Calculated properties

NaH3Se2O6 in P2_1/c, no. 14 | r2SCAN+rVV10 | ρ: 3.39 g cm⁻³ | E_hull (compound itself excluded from the hull): -8 meV atom⁻¹ | cohesive energy (E_coh): 3.67 eV per atom [measured: density = 3.2 g/cm³ (298 K, directly measured density)]
K3HSe2O8 in C2/c | r2SCAN+rVV10 | ρ: 3.22 g cm⁻³ | E_hull (compound itself excluded from the hull): -7 meV atom⁻¹ | cohesive energy (E_coh): 3.80 eV per atom